First-principles data

Rb2K2BeAs2 in R-3m | GGA-PBEsol | Θ$_D$ (elastic) 155.5 K